At the r2SCAN meta-GGA level, palmierite-type Sr3V2O8 shows a crystal density of 4.48 g/cc, a formation energy with respect to competing phases of -90 meV per atom and a cohesive energy of 6.01 eV per atom.

According to SCAN, CsSrI3 (space group Cmcm, No. 63) has a crystal density of 4.20 g/cc. As measured, CsSrI3 (Cmcm) has a density of 4.25 g/cm³ (single crystal, Eu-doped).

At the r2SCAN meta-GGA level, Na2SnOsO6 (space group P-1, No. 2) shows a crystal density of 5.89 g/cc, a formation energy with respect to competing phases of 72 meV per atom and a cohesive energy of 4.62 eV per atom.

According to r2SCAN meta-GGA, Ga2WN4 (space group Cc, No. 9) has a crystal density of 6.48 g/cc, a formation energy with respect to competing phases of 183 meV per atom and a cohesive energy of 5.08 eV per atom.

At the r2SCAN meta-GGA level, Ta9Ir2Cu (space group P-3c1, No. 165) shows a crystal density of 17.04 g/cc, a formation energy with respect to competing phases of 47 meV per atom, a cohesive energy of 7.80 eV per atom and a total density of states (TDOS) at E_F of 0.74 per eV per atom.

At the r2SCAN meta-GGA level, Ca3Hf2O7 (space group Cmc21, No. 36) shows a crystal density of 6.13 g/cc, a formation energy with respect to competing phases of 20 meV per atom and a cohesive energy of 6.80 eV per atom.

According to r2SCAN meta-GGA, Al3NbO6 (space group R-3) has a crystal density of 4.80 g/cc, a formation energy with respect to competing phases of 76 meV per atom and a cohesive energy of 6.48 eV per atom.

According to r²SCAN+U, monoclinic WO2 has a crystal density of 10.56 g/cc. In experiments on it, the density is 10.8 g/cm³ (monoclinic, 298 K).

According to r²SCAN+U, CuZnO2 (space group Cmmm, No. 65) has a crystal density of 6.92 g/cc.

At the r2SCAN meta-GGA level, AlC2N (space group R-3m) shows a crystal density of 2.61 g/cc, a formation energy with respect to competing phases of 1253 meV per atom, a cohesive energy of 5.47 eV per atom and a total density of states (TDOS) at E_F of 0.21 per eV per atom.

According to r2SCAN meta-GGA, Ba2(AsO4)F (space group Pnnm, No. 58) has a crystal density of 5.17 g/cc, a formation energy with respect to competing phases of 85 meV per atom and a cohesive energy of 5.15 eV per atom.

According to r2SCAN meta-GGA, Pd8Te (space group I4/mmm, No. 139) has a crystal density of 11.60 g/cc, a formation energy with respect to competing phases of 12 meV per atom, a cohesive energy of 4.02 eV per atom and a total density of states (TDOS) at E_F of 0.99 per eV per atom.